First-principles data

formula & case & method & remark & result \\
\hline
amorphous indium gallium oxide with an atomic In:Ga ratio of 1:5 & Ga atom (neighbours O at 1.85, 1.89, 2.00 and 2.04 Å; H at 1.60 Å; nearest metal Ga at 2.92 Å; 1.6 Å from the defect) at an O vacancy with one H 4.1 Å away (charge +1; as H on metal; the missing O was bonded to 3 Ga; the metals nearest to the vacant site are Ga at 2.2 Å, Ga at 2.6 Å, Ga at 2.9 Å, Ga at 3.1 Å and Ga at 3.1 Å) & LAK on r2SCAN geometries & such values missed their lab check; a learned potential made the glass & quadrupole coupling C_Q of ⁷¹Ga -16.9 MHz; field-gradient asymmetry η 0.71 \\
amorphous gallium zinc oxide with an atomic Ga:Zn ratio of 2:1 & Ga atom (bonded to 4 O; 3.91 Å from the defect) at an O vacancy holding one H (charge +1; as H on metal; the missing O was bonded to 2 Ga and 1 Zn; nearest metals Ga at 1.9 Å, Zn at 2.0 Å, Ga at 2.5 Å, Ga at 2.5 Å and Zn at 3.5 Å) & LAK on r2SCAN geometries & such values missed their lab check; a learned potential made the glass; includes a lasting rearrangement of the glass & quadrupole coupling C_Q of ⁷¹Ga -9.5 MHz \\
amorphous indium gallium oxide with an atomic In:Ga ratio of 2:1 & Ga atom (bonded to 5 O; 2.50 Å from the defect) at two interstitial H from a split H2 (charge 0; as one H on metal and a hydroxyl; the metals nearest to either H are In at 1.7 Å, Ga at 2.5 Å, In at 2.7 Å, In at 2.8 Å and In at 3.0 Å) & r²SCAN & such values missed their lab check; a learned potential made the glass & quadrupole coupling C_Q of ⁷¹Ga 18.6 MHz; field-gradient asymmetry η 0.88 \\
amorphous indium gallium oxide with an atomic In:Ga ratio of 1:2 & Ga atom (bonded to 5 O; 3.73 Å from the defect) at interstitial H (charge -1; as a hydroxyl; nearest metals Ga at 2.3 Å, In at 2.5 Å, In at 2.5 Å, In at 2.8 Å and Ga at 3.1 Å) & HSE06 on r2SCAN geometries & such values missed their lab check; a learned potential made the glass; metals trap two of the electrons, and in HSE06 such forms are almost never as stable as charge +1; includes a lasting rearrangement of the glass & quadrupole coupling C_Q of ⁷¹Ga -21.3 MHz \\
amorphous In-Ga-Zn oxide (In:Ga:Zn = 1:4:1) & Ga atom (bonded to 4 O; 3.01 Å from the defect) at an O vacancy (charge +2; the missing O was bonded to 1 In and 2 Ga; nearest metals Ga at 2.6 Å, In at 2.6 Å, Ga at 2.8 Å, Ga at 3.0 Å and Ga at 3.2 Å) & r²SCAN & such values missed their lab check; a learned potential made the glass & quadrupole coupling C_Q of ⁷¹Ga 25.2 MHz; field-gradient asymmetry η 0.57 \\
amorphous Ga-Zn oxide (Ga:Zn = 5:1) & Ga atom (bonded to 4 O at 1.84 to 1.96 Å), defect-free, quenched sample 4 & r2SCAN with semicore states & such values missed their lab check; a learned potential made the glass & quadrupole coupling C_Q of ⁷¹Ga 33.8 MHz \\
amorphous gallium zinc oxide with an atomic Ga:Zn ratio of 1:1 & Ga atom (bonded to 4 O at 1.81 to 1.93 Å), quenched, defect-free, sample ID 3 & LAK on r2SCAN geometries & such values missed their lab check; a learned potential made the glass & quadrupole coupling C_Q of ⁷¹Ga -13.8 MHz \\
glassy Ga$_2$O$_3$ & Ga atom (bonded to 5 O; 3.28 Å from the defect) at an O vacancy holding two H (charge 0; as two H on metals; the missing O was bonded to 3 Ga; nearest metals Ga at 1.9 Å, Ga at 2.2 Å, Ga at 2.6 Å, Ga at 2.7 Å and Ga at 2.9 Å) & HSE06 on r2SCAN geometries & such values missed their lab check; a learned potential made the glass; the sign means little, as η is near 1 & quadrupole coupling C_Q of ⁷¹Ga -12.3 MHz \\